Q: What does HSE06 on r2SCAN geometries give for an O atom (bonded to 3 Ga at 1.88 to 1.90 Å) in glassy Ga2O3 (defect-free quenched configuration #4) (remark: such values missed their lab check; a learned potential made the glass)?
A: The C_Q(¹⁷O) is 6.00 MHz.

Q: What does LAK on r2SCAN geometries give for an O atom (bonded to 2 In and 1 Ga at 1.85 to 2.35 Å) in reduced-density amorphous InGaZnO4 (ρ = 5.53 g cm⁻³) (defect-free quenched configuration #5) (remark: such values missed their lab check; a learned potential made the glass)?
A: The C_Q(¹⁷O) is 5.60 MHz.

Q: What does HSE06 on r2SCAN geometries give for an O atom (bonded to 2 Ga and 1 Zn; 3.53 Å from the defect) at interstitial H (charge -1; as a hydroxyl; nearest metals Zn at 2.4 Å, Zn at 2.5 Å, In at 2.7 Å, Zn at 2.8 Å and Zn at 3.3 Å) in amorphous In-Ga-Zn oxide (In:Ga:Zn = 1:1:2) (remark: such values missed their lab check; a learned potential made the glass; metals trap two of the electrons, and in HSE06 such forms are almost never as stable as charge +1; includes a lasting rearrangement of the glass)?
A: The C_Q(¹⁷O) is 3.29 MHz.

Q: What does r²SCAN give for an O atom (bonded to 1 In and 2 Ga at 1.85 to 2.13 Å) in a-InGaZnO (In:Ga:Zn = 1:3:2) (defect-free quenched configuration #7) (remark: such values missed their lab check; a learned potential made the glass)?
A: The C_Q(¹⁷O) is 5.53 MHz and the EFG asymmetry parameter η is 0.23.